Computed values

NbPd (Pmma) by GGA-PBEsol => ρ 10.48 g/cm^3, average nearest-neighbour interatomic distance 2.774 Å, a-axis length 4.553 Å, lattice constant b 2.777 Å, c lattice constant 4.998 Å, average of the 12 shortest interatomic distances from the Nb site 2.822 Å
CsKLuInCl₆ (R3) by r2SCAN meta-GGA => ρ 3.349 g/cm^3, average nearest-neighbour interatomic distance 2.786 Å, a-axis length 7.991 Å, c lattice constant 18.15 Å, average of the 6 shortest interatomic distances from the Lu site 2.590 Å
ZrTi2S2Se4 (P3m1) by r²SCAN+D3(BJ) => ρ 4.721 g/cm^3, average nearest-neighbour interatomic distance 2.539 Å, a-axis length 3.585 Å, c lattice constant 17.92 Å, average of the 6 shortest interatomic distances from the Ti site 2.533 Å
MgTe (P42/mnm) by r2SCAN meta-GGA => ρ 3.579 g/cm^3, average nearest-neighbour interatomic distance 2.782 Å, a-axis length 7.794 Å, c lattice constant 4.640 Å, average of the 4 shortest interatomic distances from the Mg site 2.799 Å; vs measured: MgTe (wurtzite, P63mc): density 3.85 g/cm³
CsKLa2O4 (P-6m2) by r2SCAN meta-GGA => ρ 5.362 g/cm^3, average nearest-neighbour interatomic distance 2.601 Å, a-axis length 3.736 Å, c lattice constant 13.16 Å, average of the 6 shortest interatomic distances from the K site 2.896 Å
KNaTeBr₄Cl₂ (C2) by r2SCAN meta-GGA => ρ 3.080 g/cm^3, average nearest-neighbour interatomic distance 2.724 Å, a-axis length 7.197 Å, lattice constant b 12.51 Å, c lattice constant 6.950 Å, β (conventional cell) 91.06 deg
hcp Cd by r2SCAN meta-GGA => ρ 8.411 g/cm^3, average of the 12 shortest interatomic distances from the Cd site 3.175 Å; vs measured: density 8.65 g/cm³ (distorted hexagonal)
MgHg₂ZnTe₄ (I-42m) by HSE06 hybrid DFT => ρ 6.248 g/cm^3, average nearest-neighbour interatomic distance 2.730 Å, a-axis length 6.453 Å, c lattice constant 12.78 Å, average distance from Te to its 4 nearest neighbors 2.787 Å
Sc₄InN₂S (P-6m2) by r2SCAN meta-GGA => ρ 4.665 g/cm^3, average nearest-neighbour interatomic distance 2.409 Å, a-axis length 3.319 Å, c lattice constant 13.24 Å, average of the 6 shortest interatomic distances from the N site 2.257 Å
WCo (Pmma) by r2SCAN meta-GGA => ρ 15.73 g/cm^3, average nearest-neighbour interatomic distance 2.574 Å, a-axis length 4.263 Å, lattice constant b 2.641 Å, c lattice constant 4.552 Å, average of the 12 shortest interatomic distances from the W site 2.635 Å
LaGaSi (Pmmm) by r2SCAN meta-GGA => ρ 5.819 g/cm^3, average nearest-neighbour interatomic distance 2.687 Å, a-axis length 4.170 Å, lattice constant b 4.485 Å, c lattice constant 7.223 Å, average of the 12 shortest interatomic distances from the La site 3.290 Å
Sc₃Co₆In₂Ga (C2/m) by r2SCAN meta-GGA => ρ 7.757 g/cm^3, average nearest-neighbour interatomic distance 2.585 Å, a-axis length 8.749 Å, lattice constant b 5.920 Å, c lattice constant 6.719 Å, β (conventional cell) 104.3 deg